First-principles data

r2SCAN run on BaBeUN3 [P21/m] finished: net moment = 0.00 μB per atom
r2SCAN+rVV10 shifted to the HSE06 gap run on trigonal CaCl6NpRb [P-31c] finished: onset of direct absorption at 1 per μm = 5.09 eV, calculated onset above band gap = 1.26 eV, onset of direct absorption at 10 per μm = 5.23 eV, direct absorption at 589 nm = 0.00 per μm, efficiency of an ideal solar cell 0.5 μm thick by direct absorption = 0.0 %
r2SCAN+rVV10 run on K3CeSn2Se6 [C2/m] finished: states at the Fermi level per eV per atom of its element (Ce 5d) = 0.26, states at the Fermi level per eV per atom of its element (Ce 4f) = 1.83, states at the Fermi level per eV per atom of its element (Sn 5s) = 0.76, states at the Fermi level per eV per atom of its element (Sn 5p) = 0.017, states at the Fermi level per eV per atom of its element (Se 4p) = 0.47
r2SCAN+rVV10 run on AlSnBrCl4 [C2/m] finished: volume = 32.5 Å³ per atom
r2SCAN run on orthorhombic NiRu5Sc6 [Immm] finished: colour CIELAB (L*) = 70, colour CIELAB (a*) = -4, colour CIELAB (b*) = 3, colour CIELAB (C*) = 5
r2SCAN run on hexagonal NiSn3 [P63/m] finished: energy of formation = 0.06 eV per atom
r2SCAN run on Ca3NbO6 [R-3] finished: field gradient Vzz (Ca) = -1.84 ×10²¹ V/m², field gradient's asymmetry (Ca) = 0.21, quadrupole coupling size (Ca) = 1.81 MHz, highest NQR line (Ca) = 0.387 MHz
r2SCAN run on Ti3FeAl3Ge2 [P-62m] finished: electrons per atom (filled shells, Ge 4s) = 1.3, band centre from the Fermi level (filled shells, Ge 4s) = -9.85 eV, electrons per atom (filled shells, Ge 4p) = 3.2, band centre from the Fermi level (filled shells, Ge 4p) = -3.89 eV
r2SCAN+U run on Ba5AlMo2O11 [Pnma] finished: electron mass (along c) = 16 m_e
r2SCAN+U run on RbNi2F6 [Fd-3m] finished: interband ε2 (3 eV) = 0.87, interband ε2 (5 eV) = 0.31
r2SCAN+rVV10 run on MnAsS4 [C2/m] finished: net moment = 0.38 μB per atom
r2SCAN run on monoclinic C3Co3V4Zr2 [C2/c] finished: states at the Fermi level = 0.42 per eV per atom
r2SCAN run on tetragonal AuPd2Y [P4/mmm] finished: energy of formation = -0.87 eV per atom
r2SCAN+rVV10 shifted to the HSE06 gap run on triclinic C20H24CdCl2N8 [P-1] finished: refractive index at 589 nm (at 39° from b) = 1.65, refractive index at 589 nm (at 25° from c) = 1.80, refractive index at 589 nm (along a) = 2.03
r2SCAN run on SnO(SeO3) [Ima2] finished: energy above hull = 72 meV/atom, cohesive energy = 4.11 eV/atom, density = 4.99 g/cm³, formation energy with spin-orbit coupling = -1.244 eV/atom
r2SCAN run on K3ZnF6 [P21/c] finished: states at the Fermi level = 0.69 per eV per atom